{"formula": "Cs2MgMnF6", "sg": "P-6m2", "xc": "HSE06", "redshift of the HSE06 gap Eg upon FM alignment of the moments [eV]": 0.25, "HSE06 electronic gap with all magnetic moments aligned parallel [eV]": 5.89}
{"formula": "Na3Ba2SrP3", "sg": "P-62m", "xc": "HSEsol", "formation energy per atom [eV per atom]": -0.71}
{"formula": "Hf5Pt3C", "sg": "P63/mcm", "xc": "r2SCAN", "computed band gap Eg [eV]": 0.00}
{"formula": "FeRh8", "sg": "I4/mmm", "xc": "r2SCAN", "computed band gap Eg [eV]": 0.00}
{"formula": "CoFeHTeO6", "sg": "Pc", "xc": "r²SCAN+U", "computed band gap Eg [eV]": 1.59}
{"formula": "EuGa2", "sg": "P63/mmc", "xc": "r2SCAN", "maximum on-site magnetic moment [μ_B]": 6.78, "magnetisation μ0M [T]": 1.23, "abs(P(EF)) [%]": 72, "energy advantage of parallel spin alignment over the best alternative arrangement [meV per magnetic atom]": 14}
{"formula": "TiNi2Zn", "sg": "Fm-3m", "xc": "r2SCAN", "net magnetization [μB/atom]": 0.00}
{"formula": "Ca3Ga2P4", "sg": "Pnnm", "xc": "a fit to the RPA's screening (on r²SCAN's bands)", "inverse screening radius [Å⁻¹]": 1.23}
{"formula": "SrMgC4", "sg": "P42/nnm", "xc": "HSE06", "computed band gap Eg [eV]": 4.40}
{"formula": "K2Be5H12", "sg": "P1", "case": "nonmagnetic calculation", "xc": "r2SCAN", "cell volume per atom [A^3/atom]": 10.3}
{"formula": "K3CdTl5", "sg": "Cmcm", "xc": "r²SCAN+rVV10", "net magnetization [μB/atom]": 0.00}
{"formula": "Gd2MnAu2", "sg": "Immm", "xc": "r2SCAN", "formation energy per atom [eV per atom]": -0.62}
{"formula": "MgRu", "sg": "Pm-3m", "xc": "r2SCAN", "cohesion energy [eV per atom]": 3.75}
{"formula": "Li5CoNi2Si4", "sg": "P-3m1", "xc": "PBEsol", "net magnetization [μB/atom]": 0.00}
{"formula": "Rb2NiO3", "sg": "C2/c", "xc": "r²SCAN+U", "computed band gap Eg [eV]": 0.94}
{"formula": "LiThFeH5", "sg": "P-4m2", "xc": "r2SCAN", "ρ_calc [g/cm^3]": 6.37, "formation energy ΔEcp relative to the most competing phases [meV/atom]": 55, "cohesion energy [eV per atom]": 3.39}
{"formula": "scheelite-type lutetium arsenate", "xc": "r2SCAN", "ρ_calc [g/cm^3]": 7.76, "formation energy ΔEcp relative to the most competing phases [meV/atom]": 8, "cohesion energy [eV per atom]": 5.67}
{"formula": "ordered Ba1.5Ca0.5AuBi", "sg": "Pn-3m", "case": "nonmagnetic calculation", "xc": "r²SCAN+rVV10", "ρ_calc [g/cm^3]": 7.82, "cohesion energy [eV per atom]": 3.65}
{"formula": "Ca4CoO5", "sg": "R-3m", "case": "transition: Néel", "xc": "r²SCAN+U+rVV10 fit to orders", "mean-field Néel temperature T_N from energy mapping [K]": 73, "Weiss temperature θ from a fit to spin-configuration energies [K]": 70, "width of the magnon spectrum from mapping the energies of magnetic orders onto a spin model [meV]": 19, "spin-wave velocity vsw from exchange constants fitted to different magnetic orders [km/s]": 0.6}
{"formula": "BaHfSe3", "sg": "Pnma", "xc": "r²SCAN+rVV10", "ρ_calc [g/cm^3]": 6.79, "formation energy ΔEcp relative to the most competing phases [meV/atom]": -50, "cohesion energy [eV per atom]": 5.35}
{"formula": "Ti4FeSi3", "sg": "I4/mcm", "xc": "r2SCAN", "ρ_calc [g/cm^3]": 4.75, "cohesion energy [eV per atom]": 5.39, "density of states at the Fermi level [per eV per atom]": 0.518}
{"formula": "KMg4BiAs2", "sg": "R-3m", "xc": "r²SCAN+rVV10", "ρ_calc [g/cm^3]": 3.80, "formation energy ΔEcp relative to the most competing phases [meV/atom]": 66, "cohesion energy [eV per atom]": 2.76}
{"formula": "Ni4BP", "sg": "P-6", "xc": "r2SCAN", "ρ_calc [g/cm^3]": 7.94, "formation energy ΔEcp relative to the most competing phases [meV/atom]": 10, "cohesion energy [eV per atom]": 5.11, "density of states at the Fermi level [per eV per atom]": 0.30}
{"formula": "ordered Cs0.75K0.25Cl", "sg": "P4/mmm", "xc": "HSE06", "computed min. direct gap [eV]": 5.85}